Computed values

evGW0@r2SCAN run on Ba4PbO5 in I4, +2% biaxial strain in the (001) plane finished: theoretical bandgap energy = 3.63 eV
r2SCAN run on intermetallic Y6Zn3AlGa2 in Immm, No. 71, uniaxial [001] strain of +1.2% finished: theoretical bandgap energy = 0.00 eV
r2SCAN run on ordered Mg0.25Cd0.75S in P-43m, No. 215 finished: theoretical bandgap energy = 2.12 eV
r2SCANh+SOC run on Zn2Y2Cu2As3P in Cm, -2% biaxial strain in the (001) plane finished: theoretical bandgap energy = 0.27 eV
HSE06 run on InGaO3 in R3c, +1.5% biaxial strain in the (0001) plane, other dimensions held finished: theoretical bandgap energy = 3.15 eV [experiment: unstrained InGaO3 (β-Ga2O3 type, C2/m): band gap = 3.3 eV (approximate)]
PBEsol+SOC run on Ba2IrAuN in P4/mmm finished: theoretical bandgap energy = 0.00 eV
PBEsol run on tetragonal perovskite KNbO3, uniaxial [001] strain of -4.5% finished: theoretical bandgap energy = 1.52 eV
PBEsol run on intermetallic AlPt2Zn2Ga2 in R-3m, No. 166 finished: theoretical bandgap energy = 0.00 eV
HSE12 run on palladium telluride (Pd4Te) in P-42_1c, No. 114 finished: theoretical bandgap energy = 0.00 eV
N12-SX run on potassium magnesium rhodium chloride (KMgRhCl6) in P312, No. 149 finished: theoretical bandgap energy = 3.69 eV
HISS run on intermetallic TaAu2 in I4/mmm, No. 139 finished: theoretical bandgap energy = 0.00 eV
DD-r2SCANH run on BaSrAuAs in F-43m, on the lattice of BaSrAuSb finished: theoretical bandgap energy = 1.01 eV
r2SCAN+D3(BJ) run on lithium zinc nitride (Li4ZnN2) in R-3m, No. 166 finished: theoretical bandgap energy = 1.46 eV
HSEsol+SOC run on beryllium zinc telluride (BeZn3Te4) in Pm, No. 6 finished: theoretical bandgap energy = 2.19 eV
evGW@r2SCAN run on ZnScAlSe3Te in P1 finished: theoretical bandgap energy = 3.13 eV
HSE06 run on hafnium niobium platinum sulfide (HfNbPtS6) in P3m1, No. 156 finished: theoretical bandgap energy = 0.00 eV
WC run on MgZn2F6 in P-31m, at 8 GPa finished: theoretical bandgap energy = 4.65 eV
HSE06 run on Ag2HgGeTe4 in I-4, No. 82, -0.75% (001) biaxial strain finished: theoretical bandgap energy = 0.58 eV
r2SCAN run on strontium lutetium cobalt germanide (SrLuCo4Ge4) in Cmmm, No. 65 finished: theoretical bandgap energy = 0.00 eV
PBEsol run on intermetallic YPt2Ag in I4/mmm, No. 139 finished: theoretical bandgap energy = 0.00 eV
HSE06 run on lithium magnesium indium oxide (LiMgInO3) in Imm2, No. 44 finished: theoretical bandgap energy = 4.18 eV
HSE06+D3 run on YFI2 in P6_3/mmc, No. 194 finished: theoretical bandgap energy = 3.60 eV
DSH run on AuNCO in P2_1/m, No. 11, using the AgNCO cell parameters finished: theoretical bandgap energy = 4.73 eV
optB88-vdW run on Mo3S3Se2Te in P3m1, No. 156 finished: theoretical bandgap energy = 0.00 eV
HSE06 run on MgSiSe3 in R-3, No. 148 finished: theoretical bandgap energy = 1.54 eV
HSE06 run on indium scandium oxide (InScO2) in C2/m, No. 12 finished: theoretical bandgap energy = 0.00 eV
HSE06 run on double perovskite Sr2AlTaO6 in Fm-3m, +2% biaxial strain in the (110) plane finished: theoretical bandgap energy = 5.02 eV
LAK run on B2NP in P-4m2, No. 115, +0.8% (001) biaxial strain finished: theoretical bandgap energy = 1.14 eV
PBEsol+D3(BJ) run on gallium aluminum arsenide (GaAl6As7) in R3m, No. 160 finished: theoretical bandgap energy = 1.22 eV
HSE06+D3(BJ) run on H4SnP2F2 in C2/m, No. 12, -3% (001) biaxial strain finished: theoretical bandgap energy = 2.37 eV
r2SCAN run on CdIn2S4 in I-42m, +3% shear strain between [001] and [100] finished: theoretical bandgap energy = 1.78 eV [experiment: unstrained CdIn2S4 (spinel, Fd-3m): band gap = 2.3 eV]
LDA+SOC run on magnesium zinc tungsten oxide (MgZn2WO6) in R3, No. 146 finished: theoretical bandgap energy = 2.45 eV